{"formula": "wurtzite GaN", "sg": "#186", "case": "Cr_Ga, charge +1, spin 1, about C3v symmetry, nucleus: Ga with 4 N at 1.94 to 1.95 Å, 5.52 Å from the atom with the most spin, mean of 3 alike", "xc": "r²SCAN on HSE06 geometries", "remark": "the sign means little, as η is near 1", "quadrupole coupling eQVzz/h of ⁶⁹Ga [MHz]": 2.81}